DFT-LDA gives a neutral Nb antisite on the W site in orthorhombic NbWO<sub>4</sub> [Cmmm] (calculated in a cell of 24 atoms) a mean outward shift of the defect site's first shell of neighbours of 0.037 Å and a largest shift of a host atom of 0.061 Å.